{"compound": "tungsten cobalt phosphide (WCoP)", "space_group": "P21/m", "method": "r2SCAN meta-GGA", "real part of the relative permittivity at 633 nm": 8.6, "imaginary part of the relative permittivity at 633 nm": 25}
{"compound": "V-Cr compound V5Cr", "space_group": "Cmmm", "method": "r2SCAN meta-GGA", "real part of the relative permittivity at 633 nm": 3.9, "imaginary part of the relative permittivity at 633 nm": 22}
{"compound": "Pd-Cu-In compound Pd15CuIn4", "space_group": "P4/mmm", "method": "r2SCAN meta-GGA", "real part of the relative permittivity at 633 nm": -6.4, "imaginary part of the relative permittivity at 633 nm": 22}
{"compound": "Y-Zn-Al compound YZn3Al", "space_group": "I4mm", "method": "r2SCAN meta-GGA", "real part of the relative permittivity at 633 nm": 1.3, "imaginary part of the relative permittivity at 633 nm": 15}